DFT results

La2TiPdAs2O2 (space group P-4m2)
functional: r²SCAN
effective mass of electrons: 3.70 mₑ

Rb₂PdI₂Cl₂ (space group Pmm2)
functional: r2SCAN+rVV10
effective mass of electrons: 0.80 mₑ

zinc hypophosphite (space group Pmma)
functional: r2SCAN+rVV10
effective mass of electrons: 0.64 mₑ

Sr₂SiS₄ (space group Pnma)
functional: r2SCAN+rVV10
effective mass of electrons: 1.10 mₑ